monoclinic C4H21NO6 in P21/m, monoclinic, at 0.5 gigapascals; r2SCAN+D4; average electron effective mass: 0.86 m0
MgMn2NbO6 in P1; r2SCAN+rVV10 (remark: doubtful); average electron effective mass: 3.28 m0
monoclinic copper germanium sulfide, -3% equibiaxial strain in (100), other strain components zero; DFT (PBEsol); average electron effective mass: 0.10 m0
LiYTi2O6 in R3, +0.5% uniaxial strain along [11-20]; DFT (PBEsol) (remark: doubtful); average electron effective mass: 2.14 m0
ordered GeS1.5Se0.5, 2D sheet; HSE06 hybrid DFT; average electron effective mass: 0.27 m0
MgCu2SiSSe3 in Cm, -0.8% biaxial strain in the (001) plane; WC; average electron effective mass: 0.16 m0
beta-bismuth(III) oxide, -0.5% (001) biaxial strain; r2SCAN meta-GGA; average electron effective mass: 0.33 m0
HgScAlSe2Te2 in C2; DFT (PBEsol) (remark: doubtful); average electron effective mass: 0.21 m0
rhombohedral Al7P2As3Sb2 in R3m, rhombohedral; DFT (PBEsol); average electron effective mass: 0.34 m0
monoclinic HgCaAs in C2/m, monoclinic; PBEsol+D3 (remark: doubtful: the gap is so narrow that the bands may be inverted); average electron effective mass: 0.18 m0
tetragonal BaNa2SiSe4 in I-42m, tetragonal; rVV10; average electron effective mass: 0.45 m0
tetragonal In2K3Br5 in I4/mmm, tetragonal, -3.6% (100) biaxial strain; DFT (PBEsol); average electron effective mass: 0.31 m0